Computed values

Q: What does DFT (PBE) give for NaNbF6 (space group P42nm)?
A: The volume is 18.1 Å³ per atom.

Q: What does r2SCAN+U give for Th2CeO6 (space group P-3m1)?
A: The net magnetic moment μ is 0.00 Bohr magnetons per atom.

Task: estimate the DFT (PBE) result for RhTi4 (space group I4/m).
Answer: formation energy per atom -0.36 eV per atom

Task: estimate the DFT (r2SCAN) result for HfK2S3 (space group Fddd).
Answer: theoretical density 3.97 g/cm3, decomposition energy (negative if stable) 30 meV/atom and cohesive energy of the solid 4.52 eV per atom

Task: estimate the DFT (r2SCAN) result for Cu7Mn3O10 (space group C2/m).
Answer: net magnetic moment μ 0.43 Bohr magnetons per atom

Task: estimate the PBE+U result for CrAlNaF6 (space group Pc) (remark: the magnetic order is undecided).
Answer: largest atomic magnetic moment 3.15 Bohr magnetons, magnetization 0.42 T and energy advantage of parallel spin alignment over the best alternative arrangement 0.0 meV per magnetic atom

Q: What does r2SCAN+U give for CoSi2O5 (space group Cccm)?
A: The formation energy per atom is -2.63 eV per atom.

Task: estimate the DFT (r2SCAN) result for Ca6MgCu2 (space group Immm).
Answer: net magnetic moment μ 0.00 Bohr magnetons per atom

Q: What does DFT (r2SCAN) give for K2AgF6 (space group I4/mmm)?
A: The formation energy per atom is -2.00 eV per atom.

Task: estimate the DFT (r2SCAN) result for Cr2Ag7F9 (space group P3).
Answer: net magnetic moment μ 0.00 Bohr magnetons per atom

Task: estimate the DFT (PBE) result for SnMn2CsS6 (space group Cmcm).
Answer: volume 27.9 Å³ per atom

Task: estimate the DFT (r2SCAN) result for Ni2In3 (space group P-3m1).
Answer: B0 110 GPa

Q: What does DFT (r2SCAN) give for TiSiP2N6 (space group C2/c)?
A: The B0 is 241 GPa.

Task: estimate the G0W0 with spin-orbit coupling result for Tl2CsF3 (space group P-3m1).
Answer: calculated band gap 5.08 eV

Q: What does r2SCAN+rVV10 give for Rb3NaSe2 (space group Ibam)?
A: The net magnetic moment μ is 0.00 Bohr magnetons per atom.

Q: What does AFQMC on cohesion (with the RPA's size correction) give for Li3N (space group P6/mmm)?
A: The atomisation energy per atom calculated with AFQMC is 2.88 eV per atom and the relative correlation contribution to the cohesive energy is 48 %.